Computed values

formula  case  theory  remark  Si···H separation of the attacked centre and the guest molecule's attacking atom [Å]
amorphous SiN:H network in which H makes up 20% of the atoms (Si44N62H26 cell)  reaction Si-H + H2 → Si-H + H2 of one molecule with one Si-H bond, at one 1.45 Å bond picked as typical, with the attacked Si bonded to 1 H and 3 N, and the leaving H to 1 Si, in the product  r2SCAN+rVV10  the glass is a bond-switching model  1.45
hydrogenated amorphous silicon carbon nitride (SiCN:H) with 39 at.% H (model composition Si36N22C28H54)  reaction Si-H + H2 → Si-H + H2 of one molecule with one Si-H bond, at one 1.49 Å bond picked for a low transition state, with the attacked Si bonded to 1 H, 2 N and 1 C, and the leaving H to 1 Si, in the product  r2SCAN+rVV10  the glass is a bond-switching model  1.49
amorphous hydrogenated silicon carbide (a-SiC:H) containing 42 at.% hydrogen (Si40C44H60 model)  reaction Si-H + H2 → Si-H + H2 of one molecule with one Si-H bond, at one 1.49 Å bond picked for a low transition state, with the attacked Si bonded to 1 H and 3 C, and the leaving H to 1 Si, in the product  r2SCAN+rVV10  the glass is a bond-switching model  1.49
Si36F8O68 model of FSG (SiOF) containing 7 atom % F  reaction Si-F + H2 → Si-H + HF of one molecule with one Si-F bond, at one 1.59 Å bond picked for a low transition state, with the attacked Si bonded to F at 1.59, O at 1.61, O at 1.61 and O at 1.61 Å, and the leaving F to 1 Si, in the product  r2SCAN+rVV10  the glass is a bond-switching model  1.47
Si36O75H6 model of amorphous SiO2 with a 1:6 OH-to-Si ratio  reaction Si-OH + H2 → Si-H + H2O of one molecule with one Si-OH bond, at one 1.62 Å bond picked for a low transition state, with the attacked Si bonded to 4 O, and the leaving O to 1 H and 1 Si at an angle of 118° to the bond, in the product  r2SCAN+rVV10  the glass is a bond-switching model  1.47